Computed values

[r2SCAN+rVV10] amorphous SiO2 structure of typical density obtained via bond-switching moves, reaction Si-O + HF → Si-F + H-O of one molecule with one Si-O bond, for one 1.64 Å Si–O bond chosen for its low-energy transition state, attacked Si coordinated by 4 O, leaving O by 2 Si, Si–O–Si angle 129° (remark: this method missed its lab check on reaction energies; the glass is a bond-switching model): energy of reaction from the separated gas molecule and glass, negative when energetically favored = -0.36 eV
[rev-vdW-DF2] bare (100) surface of TiN, ordered monolayer of the phosphonic acid C12H27O3P (R-PO(OH)2 → RPO3H* + ½ H2, R = dodecyl), 3.74 molecules/nm², 1 per cell (remark: not checked against measurements): average reaction energy per adsorbate (uncoated surface and gas as reference, negative = favourable) = -3.90 eV, reaction energy per unit area relative to the uncoated surface and gas-phase molecules (negative = favorable) = -14.6 eV/nm², work function of the unfunctionalized surface = 3.20 eV
[RPBE//r2SCAN+rVV10] fluorinated rutile TiO2(110) surface with 5.2 terminal and 5.2 bridging F atoms per nm², etch step *TiF2 + HCl(g) → *TiF2-Cl + H (on 1 O) (HCl splitting its H-Cl bond), initial bond lengths of one Ti at the site: Ti–O 1.86, 1.90, 1.90, 2.02 Å and Ti–F 1.97, 1.97 Å, 1.15 nm² cell (remark: not checked against measurements; a surface atom is also pulled from its site; sensitive to the slab's thickness; the surface is metastable, as it has a lower form): reaction energy relative to the separated reactants = 1.00 eV
[LDA] perovskite SrTiO3 with 1 La for Sr and 1 N for O in 4 formula units, lowest arrangement found, stress-free, space group P1, pseudocubic axes a ≤ b ≤ c (remark: not checked against measurements): unit cell parameter a = 3.835 angstrom, b-axis length = 3.838 angstrom, c = 3.917 angstrom, V_cell/Z = 57.65 Å^3, average cation–anion–cation bond angle between linked octahedra = 166.4 degrees, maximum deviation of the cell angles from 90° = 0.1 degrees
[RPBE//rev-vdW-DF2] conversion of the ring species cyclo[CH2CH2CH2CH2CH2CH]* to cyclo[CH2CH2CH2CH2CHCH]* with release of H* onto Mo(110) (remark: not checked against measurements): reaction energy E_rxn, non-interacting separate adsorbates = -0.41 eV
[r²SCAN] amorphous InGaZnO4 cooled from the melt at 270 K/ps, H atom (neighbours Zn at 1.59 Å (which has 3 O), In at 2.08 Å (5 O); nearest O at 2.71 and 2.75 Å) at an O vacancy holding two H (charge 0; as two H on metals; the missing O was bonded to 2 In and 2 Zn; nearest metals Zn at 1.8 Å, Zn at 2.0 Å, In at 2.2 Å, Ga at 3.4 Å and Ga at 3.5 Å) (remark: such values missed their lab check, which had only other elements; a learned potential made the glass; includes a lasting rearrangement of the glass): C_Q (e²qQ/h) of ²H = 0.063 MHz, quadrupolar asymmetry parameter ηQ = 0.23
[LDA] a bilayer of α-In2Se3 (fourfold side up) on α-In2Se3 (fourfold side down) sliding from AbBcA BaCcB to AbBcA CbAaC stacking, at -2% biaxial strain, sites lettered from the bottom, anions in capitals (remark: not checked against measurements; a layer's own planes slip at some shifts, so it may keep its form only by symmetry): a (fixed at the monolayer value for the given strain) = 3.902 angstrom, change in electrostatic potential difference across the slab (vacuum above minus vacuum below) = -70.3 mV, magnitude of ΔP_2D/2 on switching (out-of-plane dipole per unit area) = 0.311 pC/m, peak shear stress between the layers = 364 MPa
[HSE06] β-Ga2O3 (space group C2/m), Au on Ga's site, on the 4i site with 6 O neighbours at a mean 2.00 Å (remark: spin-orbit coupling matters here, and is left out; less sure for a partly filled d or f shell; the host's gap may be too narrow): transition level ε(2+/+) measured from the VBM = 1.38 eV, transition level ε(2+/+) measured down from the CBM = 2.84 eV, transition level ε(+/0) measured from the VBM = 2.02 eV, transition level ε(+/0) measured down from the CBM = 2.21 eV, transition level ε(0/-) measured from the VBM = 3.25 eV, transition level ε(0/-) measured down from the CBM = 0.98 eV
[PBE0-D3(BJ)//ωB97X-D3(BJ)] gas-phase dissociative ionization e⁻ + GeCl3(SMe) → GeCl3 + SMe⁺ + 2 e⁻ (remark: not checked against measurements): thermodynamic threshold (T = 0 K) = 12.09 eV
[r2SCAN-D4//ωB97M-V] gas-phase reaction Ru(hfac)2(CO)2 + H2 → RuH(hfac)(CO)2 + Hhfac, hfac: hexafluoroacetylacetonato (remark: not checked against measurements; the saddle lies below the separated products; oxidative addition wasn't searched): ΔH‡ (298 K), one step, relative to separated reactants = 70.8 kJ mol⁻¹
[r2SCAN molecular dynamics] bare α-Al2O3(0001), recoil ejection of O from the surface, kick 25° from the outward normal at a random open azimuth to the O atom, which has 3 O-Al bonds to the surface and lies 0.14 Å below the highest atom, 1.37 nm² cell at 0 K, one trajectory after a recoil of 14.09 eV: force on oxygen directed back towards the surface at 4.92 fs = 3.05 eV/Å, force on oxygen directed back towards the surface at 9.47 fs = 4.35 eV/Å, force on oxygen directed back towards the surface at 14.58 fs = 4.66 eV/Å, force on oxygen directed back towards the surface at 20.47 fs = 2.87 eV/Å, force on oxygen directed back towards the surface at 28.18 fs = 2.01 eV/Å, force on oxygen directed back towards the surface at 35.47 fs = 1.82 eV/Å
[r²SCAN] nickel monoaluminide (NiAl) (space group Pm-3m), relaxed [111] tensile loading at a fixed hydrostatic pressure of 8 GPa, with the pressurized crystal as the stress and strain reference (remark: past the first instability in r2SCAN): true stress at 30% elongation = 30.6 GPa, true stress at 32.5% elongation = 30.0 GPa
[r2SCAN + T-matrix and Boltzmann transport] rutile GeO2 (space group P42/mnm), P on Ge's site, charge +1, no free-carrier scattering, 1e20 defects/cm³ (remark: this method missed its lab check on dopants that give free carriers; the defect's scattering is probably a little low): lattice thermal conductivity perpendicular to the c axis at room temperature = 39.4 W/mK, lattice thermal conductivity along the c axis at room temperature = 62.3 W/mK
[PBEsol ΔSCF on r2SCAN+rVV10 geometries] (-111)-oriented monoclinic HfO2 after surface hydroxylation (2.3 × 10¹⁴ terminal and 2.3 × 10¹⁴ bridging OH groups/cm²), O atom (bonded to Mo) of intact adsorbed MoOCl4, adsorbate coverage of 0.76 per nm² (remark: its lab check passed, but had no case like this; partly dissociated, with a bond stretched by over 18%; a bond of the surface opens; less sure, as electrons probably drifted into a level that the hole pulls down): binding energy Eb of the oxygen 1s level with respect to the vacuum level of the surface without adsorbates (calibrated to one measured line) = 536.69 eV, XPS chemical shift of O 1s from the substrate component = 1.34 eV
[LAK + defect scattering theory] Ru2Si (space group Pnma), substitutional O on the Si site (remark: not checked against measurements): average residual resistivity per at.% over crystal directions, dilute limit = 31.7 μΩ cm per at.%
[transition-state theory on rev-vdW-DF2//r2SCAN+rVV10] hydroxylated monoclinic ZrO2(-111), with 4.5 bridging OH per nm², carrying the product of O-H* + RuO4 → O-RuO3(OH)*, reaction RuO3(OH)* + H2 → (RuO3(OH)·H2)* (with its H-H bond parted), 1.33 nm² supercell, gas pressure 10 Pa (remark: not checked against measurements): lg(r_net / s⁻¹) per site, competing pathways excluded, T = 150 °C = 1.5, lg(r_net / s⁻¹) per site, competing pathways excluded, T = 250 °C = 1.8, lg(r_net / s⁻¹) per site, competing pathways excluded, T = 350 °C = 1.9, lg(r_net / s⁻¹) per site, competing pathways excluded, T = 450 °C = 2.1